DFT results

## In₂O₃ (amorphous), In atom (bonded to 5 O; 3.51 Å from the defect) at interstitial H (charge -1; as H on metal; nearest metals In at 1.8 Å, In at 2.2 Å, In at 2.8 Å, In at 3.4 Å and In at 3.5 Å)
r²SCAN results
remark: such values missed their lab check, which had only other elements; a learned potential made the glass; usually not the lowest form at this charge; the sign means little, as η is near 1
¹¹⁵In NQCC (C_Q): 306 MHz
electric field gradient asymmetry parameter: 0.96